Computed values

r²SCAN predicts that Cu1 In1 Sn1 (No. 131) has a near-Fermi-level density of states (DOS, window half-width ≈ 0.2 eV) of 0.328 states/eV per atom, a direction-averaged ω_p of 7.556 eV, a ħω_p,ab of 7.668 eV, an intraband plasma frequency ω_p (E ∥ c) of 7.328 eV, an orientation-averaged ρλ product of 10.42 10⁻¹⁶ Ω m² and a resistivity–mean free path product in the basal plane of 10.17 10⁻¹⁶ Ω m².
HSE predicts that Co3InN (Pm-3m) has a V/N of 11.1 Å³/atom.
PET-OMAD-S (machine-learned potential) gives Al3 B1 N3 P1 (No. 156) a formation energy from the elements of -1.15 eV atom⁻¹.
r²SCAN predicts that Hf1 Pt1 S8 V2 (No. 12) has a longitudinal wave velocity of the polycrystalline aggregate of 4.151 km s⁻¹, a S-wave velocity of the polycrystalline material of 2.388 km s⁻¹ and a Debye temperature from elastic constants of 291.2 K.
r²SCAN predicts that Au4 Bi3 Ge4 Sb1 (No. 156) has a formation energy from the elements of 0.12 eV atom⁻¹.
r²SCAN predicts that Nb2 Rh1 (No. 140) has a mass per unit volume of 9.354 g/cc, a mean distance to the closest neighbouring atom of 2.676 Å, a lattice parameter a of 6.258 Å, a lattice parameter c of 5.235 Å and an avg. NN distance at the Rh site (10 neighbors) of 2.687 Å.
GGA-PBEsol predicts that Co1 Mo4 Nb3 (No. 123) has a V/N of 15.5 Å³/atom.
DFT-LDA predicts that CaHgBr2 (R-3m) (remark: doubtful: it includes the strain energy of another functional's geometry) has a formation energy from the elements of -1.61 eV atom⁻¹.
MACE-MPA-0 (machine-learned potential) gives Ag1 Ga1 Ni2 (No. 123) a single-crystal elastic constant C44 of 96.23 GPa, a Poisson's ratio (Hill) of 0.332, a longitudinal wave velocity of the polycrystalline aggregate of 4.915 km s⁻¹, a S-wave velocity of the polycrystalline material of 2.464 km s⁻¹ and a Debye temperature from elastic constants of 347.5 K.
r²SCAN predicts that N1 Ti3 (No. 65) has an electrical resistivity at 300 K of 31.4 uOhm cm.
PET-OMAD-S (machine-learned potential) predicts that WIr (I41/amd) has a formation energy from the elements of -0.16 eV atom⁻¹.
GGA-PBEsol gives Al1 Nb2 V3 (No. 166) ((11-20) in-plane biaxial strain of +1.2%) a frequency of the lowest Γ-point optical mode (negative values denote imaginary frequencies) of 136.3 cm-1.